{"compound": "La4AgZn3", "space_group": "No. 123", "system": "Zr replacing La (Zr_La) (next to 4 Ag, 6 La and 4 Zn), 1 of 16 replaced", "method": "DFT-HSE06", "energy of substitution [eV]": 0.94}
{"compound": "Sn6Sb2TeSe3", "space_group": "P-1", "system": "S substituting for Se (site 2 of 2), 1 in 9", "method": "DFT-PBEsol", "remark": "doubtful", "energy of substitution [eV]": 0.07}
{"compound": "In3Ga3N2As4", "space_group": "Cm", "system": "P substituting for N, 1 in 6", "method": "DFT (LDA)", "remark": "doubtful: it includes the strain energy of another functional's geometry", "energy of substitution [eV]": -0.20}
{"compound": "Ba3Mg2Zn", "space_group": "P4/mmm", "system": "Cd substituting for Zn, 1 in 4", "method": "rev-vdW-DF2", "remark": "doubtful: it includes the strain energy of another functional's geometry", "energy of substitution [eV]": -0.27}
{"compound": "Cd3PCl3", "space_group": "Pm", "system": "Li substituting for Cd (site 2 of 3), 1 in 12", "method": "DFT-PBEsol", "energy of substitution [eV]": -0.58}
{"compound": "Sc2ZnAl3", "space_group": "No. 166", "system": "Lu replacing Sc (Lu_Sc), 1 of 8 replaced", "method": "r²SCAN+SOC", "remark": "doubtful: it includes the strain energy of another functional's geometry", "energy of substitution [eV]": 0.05}
{"compound": "Sr5Pb3F", "space_group": "No. 69", "system": "Sb replacing Pb (Sb_Pb) (9-fold site), 1 of 12 replaced", "method": "DFT-PBEsol", "energy of substitution [eV]": -1.23}
{"compound": "HgZn5Se3Te3", "space_group": "P3m1", "system": "S substituting for Se (site 2 of 3), 1 in 12", "method": "DFT-r2SCAN", "energy of substitution [eV]": -0.05}
{"compound": "Rh3In", "space_group": "No. 139", "system": "Tl replacing In (Tl_In), 1 of 8 replaced", "method": "SOGGA", "remark": "doubtful: it includes the strain energy of another functional's geometry", "energy of substitution [eV]": 1.14}
{"compound": "In7GaAs6Sb2", "space_group": "No. 6", "system": "Pb replacing In (Pb_In) (site 6 of 7), 1 of 14 replaced", "method": "r²SCAN+rVV10+SOC", "remark": "doubtful: it includes the strain energy of another functional's geometry", "energy of substitution [eV]": 1.34}
{"compound": "BaZnGe3", "space_group": "No. 107", "system": "Au replacing Zn (Au_Zn), 1 of 5 replaced", "method": "DFT-PBEsol", "energy of substitution [eV]": -0.72}
{"compound": "zircon (ZrSiO4)", "system": "Ge replacing Si (Ge_Si), 1 of 6 replaced", "method": "DFT-r2SCAN", "energy of substitution [eV]": 3.98}
{"compound": "TaRh2Zn", "space_group": "No. 139", "system": "Pt replacing Rh (Pt_Rh), 1 of 16 replaced", "method": "DFT-r2SCAN", "energy of substitution [eV]": -0.09}
{"compound": "paramontroseite vanadium(IV) oxide", "system": "H replacing O (H_O) (site 1 of 2), 1 of 16 replaced", "method": "DFT-PBEsol", "energy of substitution [eV]": 3.80}
{"compound": "In5S7", "space_group": "No. 12", "system": "Se replacing S (Se_S) (site 3 of 4), 1 of 21 replaced", "method": "DFT-HSE06", "energy of substitution [eV]": 0.10}
{"compound": "CaZn", "space_group": "No. 166", "system": "Al replacing Zn (Al_Zn), 1 of 14 replaced", "method": "DFT-PBEsol", "energy of substitution [eV]": 0.04}
{"compound": "Hf6InSb", "space_group": "No. 200", "system": "Sn replacing Sb (Sn_Sb), 1 of 4 replaced", "method": "DFT-HSE06", "remark": "doubtful: it includes the strain energy of another functional's geometry", "energy of substitution [eV]": 0.25}
{"compound": "TiTaRu2", "space_group": "No. 65", "system": "Hf replacing Ti (Hf_Ti) (site 2 of 2), 1 of 6 replaced", "method": "SCAN+rVV10", "remark": "doubtful: it includes the strain energy of another functional's geometry", "energy of substitution [eV]": 0.14}
{"compound": "TlOCl", "system": "Br substituting for Cl in a sheet, 1 in 8", "method": "DFT-HSE06", "energy of substitution [eV]": 0.17}
{"compound": "Nb4Cu3", "space_group": "Cmmm", "system": "Co substituting for Cu, 1 in 12", "method": "DFT-r2SCAN", "energy of substitution [eV]": 0.03}
{"compound": "BaMg5Au2", "space_group": "Immm", "system": "In substituting for Mg (2-fold site), 1 in 20", "method": "DFT-PBEsol", "energy of substitution [eV]": -0.17}
{"compound": "AgHg2GaTe4", "space_group": "No. 121", "system": "P replacing Te (P_Te), 1 of 16 replaced", "method": "MACE-MPA-0 (machine-learned potential)", "energy of substitution [eV]": 0.62}
{"compound": "Cd2Zn4S3Se3", "space_group": "No. 6", "system": "In replacing Zn (In_Zn) (site 1 of 4), 1 of 8 replaced", "method": "DFT (LDA)", "remark": "doubtful: it includes the strain energy of another functional's geometry", "energy of substitution [eV]": 1.20}
{"compound": "iridium(IV) oxide (IrO2)", "space_group": "No. 205", "system": "H replacing O (H_O), 1 of 16 replaced", "method": "DFT-r2SCAN", "energy of substitution [eV]": 3.02}
{"compound": "PtAg3", "space_group": "No. 221", "system": "Zn replacing Ag (Zn_Ag), 1 of 24 replaced", "method": "DFT-HSE06", "energy of substitution [eV]": -0.94}
{"compound": "zinc telluride (ZnTe)", "space_group": "No. 181", "system": "Sn replacing Zn (Sn_Zn), 1 of 12 replaced", "method": "DFT-r2SCAN", "energy of substitution [eV]": 1.19}
{"compound": "hexagonal WSi2", "space_group": "P6222", "system": "Au substituting for Si, 1 in 18", "method": "vdW-DF3-opt1", "remark": "doubtful: it includes the strain energy of another functional's geometry", "energy of substitution [eV]": 1.21}
{"compound": "D022 TiAl3", "space_group": "I4/mmm", "system": "Sc substituting for Al (site 1 of 2), 1 in 27", "method": "DFT-PBEsol", "energy of substitution [eV]": 0.50}
{"compound": "GeSi5C2", "space_group": "No. 156", "system": "N replacing C (N_C) (next to 4 Si), 1 of 8 replaced", "method": "MACE-MPA-0 (machine-learned potential)", "energy of substitution [eV]": -0.56}
{"compound": "Sc3BSn", "space_group": "R-3m", "system": "Sb substituting for Sn, 1 in 7", "method": "SG4", "energy of substitution [eV]": -0.39}
{"compound": "K2NaFeO3", "space_group": "No. 67", "system": "Br replacing O (Br_O) (next to 1 Fe), 1 of 12 replaced", "method": "AM05", "remark": "doubtful: it includes the strain energy of another functional's geometry", "energy of substitution [eV]": 1.58}
{"compound": "In4Al2N5P", "space_group": "No. 156", "system": "C replacing N (C_N) (site 5 of 5), 1 of 15 replaced", "method": "MACE-MPA-0 (machine-learned potential)", "energy of substitution [eV]": 2.23}